compound; symmetry; functional; calculated bandgap [eV]
tetragonal Hg₃Zn₂Te₅; I-4m2, No. 119; BLYP; 0.00